monoclinic Ba2Sb3 (P2_1/c)
functional: DD-r2SCANH with spin-orbit coupling
computed band gap: 0.69 eV

orthorhombic Zr4BN2(201) surface (Cmmm)
functional: r2SCAN meta-GGA
surface formation energy: 1.69 J/m2

Ca24Ti3SnO32 (Pm-3m), (210) surface
functional: r2SCAN meta-GGA
surface formation energy: 1.21 J/m2

orthorhombic In5Pd3Ba2 (Ibam)
functional: r2SCAN meta-GGA
formation energy from the elements: -0.63 eV/atom